First-principles data

HSE06 hybrid DFT run on wurtzite CdSe (P63mc, hexagonal) finished: calculated direct band gap = 1.579 eV; vs observed: band gap 1.7 eV (hexagonal)